Computed values

r2SCAN+rVV10 run on rhombohedral RbCd₄As₂P [R-3m, no. 166] finished: volume per atom = 26.1 Å^3/atom
r2SCAN+rVV10 run on tetragonal Tl₂CuCdCl₆ [I4/m, no. 87] finished: effective mass of electrons = 4.00 m0
r2SCAN+U run on trigonal CaInUCl₆ [P-31c, no. 163] finished: local magnetic moment on U = 2.72 Bohr magnetons
r2SCAN run on monoclinic La₈Zn₂In [C2/m, no. 12] finished: plasma frequency ω_p = 2.44 eV, rms electron group velocity at E_F = 2.65 ×10⁵ m/s, ρ_0λ product = 23.2 ×10⁻¹⁶ Ω m², min. plasma freq. = 2.23 eV, largest principal value of ω_p = 2.57 eV, ρλ along the most favorable axis = 20.9 ×10⁻¹⁶ Ω m²
HSE06 run on monoclinic KNaZnCl₄ [P2₁/m, no. 11] finished: calculated E_g^dir = 5.96 eV, calculated E_g (with SOC) = 5.95 eV
r2SCAN run on orthorhombic Pd₅Zn₂Si [Pbam, no. 55] finished: calculated VBM–CBM gap = 0.00 eV
r2SCAN run on orthorhombic Ca₃Zn₂In [Cmmm, no. 65] finished: reflection dip wavelength λ_dip = 630 nm, reflectance at the local minimum of the reflection spectrum = 53 %
HSE06 run on CeOs2Si2 [I4/mmm] finished: calculated VBM–CBM gap = 0.00 eV
r2SCAN+rVV10 run on C4H6N2O6 [P-1] finished: heat of formation = -0.80 eV atom⁻¹
r2SCAN run on tetragonal MgZrIr₄Zn₂ [P4/mmm, no. 123], Mössbauer signal from 193Ir nuclei finished: isomer shift at Ir nuclei with respect to a metallic Ir absorber = -0.38 mm/s
r2SCAN run on orthorhombic Ba₃Al₂Ge₂ [Immm, no. 71] finished: width of the energy range where the principal components of Re ε differ in sign = 0.26 eV, average interband ε₂ between 800 and 2500 nm = 9.3
r2SCAN run on tetragonal ordered RuGa₀.₂Al₀.₈ [P4/mmm, no. 123] finished: number of electrons in occupied 4d states per Ru atom = 7.6, barycentre of the filled part of the Ru 4d band referenced to the Fermi energy = -2.12 eV, number of electrons in occupied 4s states per Ga atom = 0.9, barycentre of the filled part of the Ga 4s band referenced to the Fermi energy = -7.46 eV, number of electrons in occupied 4p states per Ga atom = 2.0, barycentre of the filled part of the Ga 4p band referenced to the Fermi energy = -3.92 eV
r2SCAN run on MgWIr2 [P4/mmm] finished: mean Bader charge on magnesium atoms = 1.60 e, mean Bader charge on tungsten atoms = 1.09 e, mean Bader charge on iridium atoms = -1.35 e
r2SCAN+SOC run on tetragonal CsTlCl₃ [I4/m, no. 87] finished: E_g (r2SCAN+SOC) = 1.31 eV; vs experiment: CsTlCl3 (perovskite): optical gap = 2.5 eV (approximate)
r2SCAN+rVV10 run on monoclinic SrTeBr₆ [C2/m, no. 12] finished: average Bader volume of Sr = 19.9 Å^3, average Bader volume of Te = 19.4 Å^3, average Bader volume of Br = 39.5 Å^3
r2SCAN run on cubic La₂CrGa₆ [Fm-3m, no. 225] finished: d ln M/d ln V = 0.94, hydrostatic bulk modulus = 71.2 GPa
r2SCAN run on monoclinic Ni₃Pt₄Al₂ [C2/m, no. 12] finished: magnetization = 0.19 T, spin polarisation P(E_F) = -44 %
r2SCAN+U+rVV10 run on CsAgCrCl6 [C2] finished: number of electrons in occupied 3p states per Cl atom = 5.5, occupied Cl 3p band center relative to the valence band maximum = -2.17 eV
r2SCAN+rVV10 run on monoclinic Mg₂ZnTe₃ [Cc, no. 9] finished: effective mass of electrons = 0.19 m0
r2SCAN run on trigonal Co₂RuIr₂ [P-3m1, no. 164] finished: d ln M/d ln V = 0.70, hydrostatic bulk modulus = 291 GPa
r2SCAN run on orthorhombic CaIn₃Sn₂ [Cmmm, no. 65] finished: width of the energy range where the principal components of Re ε differ in sign = 0.00 eV, average interband ε₂ between 800 and 2500 nm = 89
r2SCAN run on TmCuAl [P-62m] finished: abs. cross section per particle volume (small sphere in water, 400–700 nm) = 16 μm²/μm³, abs. cross section per particle volume (small sphere in water, 700–1350 nm) = 5.7 μm²/μm³
r2SCAN+rVV10 run on orthorhombic CsCu₂TaS₄ [Ama2, no. 40] finished: mean Bader charge on cesium atoms = 0.84 e, mean Bader charge on copper atoms = 0.47 e, mean Bader charge on tantalum atoms = 1.92 e, mean Bader charge on sulfur atoms = -0.93 e
r2SCAN run on orthorhombic AgSbS₂ [Pnma, no. 62] finished: effective mass of electrons = 0.43 m0